DFT results

According to Vashishta (force field), α-quartz O₂Si (No. 152) (-1.5% (0001) biaxial strain) has a lowest optical phonon at the zone centre (negative if imaginary) of 117.2 cm⁻¹.
According to GGA-PBE, cubic SrVO3 (Pm-3m) has a density of states within about 0.2 eV of the Fermi level of 0.316 states/eV per atom and a spin polarisation near the Fermi level of 14.80 %.
According to r²SCAN, ordered Cd₀.₂₅Hg₀.₇₅Se (No. 215) (-0.5% (001) biaxial strain) has a density of 7.263 g/cm³, a mean distance to the nearest neighbour of 2.667 Å, a shortest distance from Se to its first shell of neighbours of 2.660 Å, a longest distance from Se to its first shell of neighbours of 2.679 Å and a strain normal to the (001) plane of 0.784 %.
At the PET-OMAD-S (machine-learned potential) level, ordered Hf₀.₅Ti₀.₅B (No. 31) shows a formation energy of -0.8 eV/atom.
According to GFN1-xTB (tight binding), TaW6 (I4/mmm) (+0.75% biaxial strain in the (001) plane) has a volume of 17 Å³/atom.
According to GGA-PBEsol, full-Heusler InNi₂Ti (+0.75% (001) biaxial strain) has a volume of 14 Å³/atom.
At the r²SCAN level, BaO₆Sc₂Ti (No. 155) shows a lattice constant a of 5.624 Å, a lattice constant c of 14.48 Å, a density of 4.661 g/cm³ and a mean distance to the nearest neighbour of 1.983 Å.
At the GGA-PBE level, Mo₂Re (No. 69) shows a density of states within about 0.2 eV of the Fermi level of 0.878 states/eV per atom and a mean Fermi velocity of 6.551 10⁵ m/s.
According to PET-OMAD-S (machine-learned potential), RuRh (C2) (at 4 GPa) has a volume of 13 Å³/atom.
At the GGA-PBE level, CuSeS (Pca21) shows a lattice constant a of 6.006 Å, a lattice constant b of 6.017 Å, a lattice constant c of 6.010 Å, a density of 5.339 g/cm³, a mean distance to the nearest neighbour of 2.288 Å and a shortest distance from Se to its first shell of neighbours of 2.211 Å.
According to HSE, Ba₂LaO₆Pa (No. 225) has a calculated band gap of 4.9 eV.
At the GGA-PBEsol level, ZrNbNi2 (Pm) (-2.4% uniaxial strain along [010]) shows a volume of 15 Å³/atom.
At the GGA-PBEsol level, a 2D sheet of GaTe shows a mean in-plane Young's modulus of the sheet of 58.67 N/m.
At the r²SCAN level, ordered Ba₀.₅Sr₀.₅HfO₃ (No. 44) (at 20 GPa) shows a calculated smallest direct gap of 4.635 eV.
According to GGA-PBE, Co2Ni2GeSi3 (Pm) (+1.5% biaxial strain in the (001) plane) has a density of states within about 0.2 eV of the Fermi level of 0.376 states/eV per atom, an energy relative to the unstrained cell of 4.806 meV/atom and a mean in-plane stress, positive in tension of 4.140 GPa.
According to GGA-PBEsol, ordered AlAs₀.₈Sb₀.₂ (No. 160) ([0001] axis strained uniaxially by +0.8%) has a volume of 24 Å³/atom.